{"compound": "AgCd2GaSe4", "space_group": "I-42m", "method": "HSE06", "calculated widest gap near the Fermi level [eV]": 1.503, "calculated gap between filled and empty levels [eV]": 1.503, "observed": "AgCd2GaSe4 (phase not stated): band gap = 1.7 eV (293 K, approximate value)"}
{"compound": "Sc4Ru3Ga", "space_group": "R-3m", "system": "(10-10) surface, 3.9 Å film", "method": "HSE06", "calculated band gap [eV]": 0.00}